Simulation summary

cubic TiN [Fm-3m, No. 225], substitutional Au impurity at the N site
functional: r2SCAN meta-GGA
remark: not checked against measurements
solution energy (against bulk Au and N2): 8.45 eV

TiSi2 [Fddd, orthorhombic], Li on the Ti site (Li_Ti), chemical potentials bounded by the elemental phases or spontaneous vacancy formation, competing compounds not considered
functional: RPBE on r2SCAN geometries
remark: not checked against measurements
solution energy (Ti-rich, Li from bulk Li): 2.58 eV
solution energy (Si-rich, Li from bulk Li): 1.03 eV

ZrN [Fm-3m, cubic], Sn on the Zr site (Sn_Zr)
functional: optB86b-vdW on r2SCAN geometries
remark: not checked against measurements
solution energy (against bulk Sn and bulk Zr): 6.28 eV

Al2Cu [I4/mcm, tetragonal], Fe on the Cu site (Fe_Cu)
functional: PBEsol on r2SCAN geometries
remark: not checked against measurements
solution energy (against bulk Fe and bulk Cu): -0.27 eV